Within r2SCAN-D4//ωB97X-D3(BJ), the gas-phase dissociative ionization e⁻ + RuClBr2 → RuClBr⁺ + Br + 2 e⁻ (remark: not checked against measurements) is found to have a 0 K thermochemical limit for the reaction of 11.59 eV. the gas-phase dissociative ionization e⁻ + InMe(OH)2 → In(OH)2 + CH3⁺ + 2 e⁻ was studied in r2SCAN-D4//ωB97X-D3(BJ) (remark: not checked against measurements), where its 0 K thermochemical limit for the reaction equals 12.49 eV. Within r2SCAN-D4//ωB97X-D3(BJ), the gas-phase dissociative ionization e⁻ + ZnEt(NH2) → Zn(NH2)⁺ + C2H5 + 2 e⁻ (remark: not checked against measurements) is found to have a 0 K thermochemical limit for the reaction of 10.88 eV. Within PBE0-D3(BJ)//ωB97X-D3(BJ), the gas-phase dissociative ionization e⁻ + GeCl3I → GeCl2I + Cl⁺ + 2 e⁻ (remark: not checked against measurements) is found to have a 0 K thermochemical limit for the reaction of 16.57 eV. Within PBE0-D3(BJ)//ωB97X-D3(BJ), the gas-phase DEA reaction NbOCl3 + e⁻ → NbOCl2 + Cl⁻ (remark: not checked against measurements) is found to have a 0 K thermochemical limit for the reaction of 0.95 eV. Within ωB97M-V//ωB97X-D3(BJ), the gas-phase DEA reaction SbOCl2 + e⁻ → SbOCl + Cl⁻ (remark: not checked against measurements) is found to have a 0 K thermochemical limit for the reaction of -1.76 eV. the gas-phase dissociative electron attachment e⁻ + GeCl3(OiPr) → GeCl3 + OiPr⁻ was studied in r2SCAN-D4//ωB97X-D3(BJ) (remark: not checked against measurements), where its 0 K thermochemical limit for the reaction equals 1.78 eV. Within B2GP-PLYP-D3(BJ)//ωB97X-D3(BJ), F-atom loss on electron ionization of gaseous CH2FI (products: CH2I⁺ + F + 2 e⁻) (remark: this method's mean absolute error is over its lab check's limit) is found to have a 0 K thermochemical limit for the reaction of 12.82 eV. the gas-phase dissociative ionization e⁻ + GeCl2(OH2) → GeCl(OH2) + Cl⁺ + 2 e⁻ was studied in PBE0-D3(BJ)//ωB97X-D3(BJ) (remark: not checked against measurements), where its 0 K thermochemical limit for the reaction equals 17.14 eV. Within B2GP-PLYP-D3(BJ)//ωB97X-D3(BJ), the gas-phase dissociative ionization e⁻ + Fe(iPr-amd) → Fe⁺ + iPr-amd + 2 e⁻ (iPr-amd: N,N'-diisopropylacetamidinato) (remark: not checked against measurements; a ground state's spin is unsure) is found to have a 0 K thermochemical limit for the reaction of 10.70 eV. Within r2SCAN-D4//ωB97X-D3(BJ), the gas-phase DEA reaction NiOBr + e⁻ → NiO + Br⁻ (remark: not checked against measurements) is found to have a 0 K thermochemical limit for the reaction of -0.11 eV. Within ωB97M-V//ωB97X-D3(BJ), the gas-phase dissociative ionization e⁻ + HfCl4(SMe2) → HfCl4⁺ + Me2S + 2 e⁻ (remark: not checked against measurements) is found to have a 0 K thermochemical limit for the reaction of 12.20 eV. the gas-phase dissociative electron attachment e⁻ + RhCl(PF3)2 → RhCl(PF3)⁻ + PF3 was studied in ωB97M-V//ωB97X-D3(BJ) (remark: not checked against measurements), where its 0 K thermochemical limit for the reaction equals -1.21 eV. Within ωB97M-V//ωB97X-D3(BJ), the gas-phase dissociative ionization e⁻ + Sb(SiMe3)3 → Sb(SiMe3)2 + SiMe3⁺ + 2 e⁻ (remark: not checked against measurements) is found to have a 0 K thermochemical limit for the reaction of 8.86 eV. Within CCSD(T)//ωB97X-D3(BJ), the gas-phase dissociative ionization e⁻ + ZnEtI → ZnEt + I⁺ + 2 e⁻ (remark: not checked against measurements) is found to have a 0 K thermochemical limit for the reaction of 13.71 eV. Within CCSD(T)//ωB97X-D3(BJ), the gas-phase DEA reaction RhOBr2 + e⁻ → RhBr2 + O⁻ (remark: not checked against measurements; some of this molecule's thresholds have a large triples correction) is found to have a 0 K thermochemical limit for the reaction of 2.41 eV. Within PBE0-D3(BJ)//ωB97X-D3(BJ), the gas-phase dissociative ionization e⁻ + SiH3(dmp) → SiH3 + dmp⁺ (rearranged) + 2 e⁻ (dmp: 3-dimethylaminopropyl) (remark: not checked against measurements) is found to have a 0 K thermochemical limit for the reaction of 8.56 eV. the gas-phase dissociative ionization e⁻ + CH3C≡CH → CH3CC + H⁺ + 2 e⁻ (parent molecule: propyne) was studied in ωB97M-V//ωB97X-D3(BJ), where its 0 K thermochemical limit for the reaction equals 19.28 eV. the gas-phase dissociative ionization e⁻ + BH2(iPr) → BH2⁺ + iPr + 2 e⁻ was studied in B2GP-PLYP-D3(BJ)//ωB97X-D3(BJ) (remark: not checked against measurements), where its 0 K thermochemical limit for the reaction equals 12.27 eV. Within CCSD(T)//ωB97X-D3(BJ), the gas-phase dissociative ionization e⁻ + SbH2F → SbH2 + F⁺ + 2 e⁻ (remark: not checked against measurements) is found to have a 0 K thermochemical limit for the reaction of 21.69 eV. the gas-phase dissociative ionization e⁻ + FeH2(CO) → FeH(CO) + H⁺ + 2 e⁻ was studied in ωB97M-V//ωB97X-D3(BJ) (remark: not checked against measurements; a ground state's spin is unsure), where its 0 K thermochemical limit for the reaction equals 15.42 eV. Within B2GP-PLYP-D3(BJ)//ωB97X-D3(BJ), the gas-phase DEA reaction PH(OH) + e⁻ → P(OH) + H⁻ (remark: not checked against measurements) is found to have a 0 K thermochemical limit for the reaction of 2.52 eV. Within ωB97M-V//ωB97X-D3(BJ), the process e⁻ + Fe(CO)3(PH3) → Fe(CO)3⁻ + PH3 (DEA, gas phase) (remark: not checked against measurements; a ground state's spin is unsure) is found to have a 0 K thermochemical limit for the reaction of -0.20 eV. Within B2GP-PLYP-D3(BJ)//ωB97X-D3(BJ), the gas-phase dissociative ionization e⁻ + SiCl3(NHMe) → SiCl2(NHMe) + Cl⁺ + 2 e⁻ (remark: not checked against measurements) is found to have a 0 K thermochemical limit for the reaction of 17.57 eV.